Calculated properties

Task: estimate the HSE06 hybrid DFT result for an O vacancy with added 2 F near the interface of amorphous SiO2 on amorphous InGaZnO4 (3.1 Å into the amorphous InGaZnO4 from interface 2) (remark: one site in one model; shallow levels aren't counted).
Answer: stable charge state q for any EF in the a-InGaZnO₄ gap 0.00 e

Q: What does r2SCAN meta-GGA give for V_O + H near the interface of a-HfO₂ on a-InGaZnO₄ (2.4 Å into the amorphous InGaZnO4 from interface 1) (remark: one site in one model; shallow levels aren't counted; the passivant doesn't stay bonded at the defect; includes a wider rearrangement of the stack; its depth differs with its charge)?
A: The stable charge state q for any EF in the a-InGaZnO₄ gap is 3 e.

Q: What does r2SCAN meta-GGA give for V_O + H near the interface of a-Al₂O₃ on a-InGaZnO₄ (0.2 Å into the amorphous InGaZnO4 from interface 1) (remark: one site in one model; shallow levels aren't counted; the passivant doesn't stay bonded at the defect; its depth differs with its charge)?
A: The stable charge state q for any EF in the a-InGaZnO₄ gap is 3 e.